DFT results

Task: estimate the DFT (r2SCAN) result for ZrTaNb4 (space group C2/m).
Answer: field gradient Vzz (Zr) 4.11 ×10²¹ V/m², field gradient's asymmetry (Zr) 0.34, quadrupole coupling size (Zr) 17.5 MHz, highest NQR line (Zr) 5.13 MHz, field gradient Vzz (Ta) 6.34 ×10²¹ V/m² and field gradient's asymmetry (Ta) 0.61

Task: estimate the r²SCAN+U result for SrBi4Fe5O15 (space group P1).
Answer: mean Bader basin volume (Sr) 16.2 Å³, mean Bader basin volume (Bi) 19.1 Å³, mean Bader basin volume (Fe) 8.2 Å³ and mean Bader basin volume (O) 13.2 Å³